Simulation summary

Within r2SCAN meta-GGA, the W adatom on bcc W(111) (ideal cut) (remark: not checked against measurements; this ideal face wouldn't be stable in equilibrium) is found to have a formation energy E<sub>f</sub>, bulk reference of 0.14 eV.